{"compound": "Cu₃RuF₇", "space_group": "Cm, no. 8", "method": "PBEsol", "bulk modulus B0 [GPa]": 52}